Calculated properties

orthorhombic Nb<sub>2</sub>CoPtGe<sub>2</sub> (Pmc2<sub>1</sub>) by r²SCAN -> N(E) within ~0.4 eV of E<sub>F</sub> 0.566 states/eV per atom, mixing energy relative to NbCoGe and NbPtGe in the Pnma structure -1.445 meV atom⁻¹
tetragonal CrCo<sub>2</sub>GaC (P4/mmm), Ga<sub>Co</sub><sup>0</sup> defect, 30 atoms per supercell by r²SCAN -> N(E) within ~0.4 eV of E<sub>F</sub> 0.520 states/eV per atom, spin polarisation near the Fermi level -30.20 %, cell spin magnetic moment 18.86 Bohr magnetons, maximum local spin moment 1.675 Bohr magnetons
tetragonal Ba<sub>2</sub>IrO<sub>4</sub> (I4/mmm), Al<sub>Ir</sub> defect, substituted fraction x = 1/5 by r²SCAN -> N(E) within ~0.4 eV of E<sub>F</sub> 0.426 states/eV per atom
tetragonal La<sub>2</sub>Rh<sub>4</sub>InSn<sub>3</sub> (P-4m2) by r²SCAN+SOC -> N(E) within ~0.4 eV of E<sub>F</sub> 0.678 states/eV per atom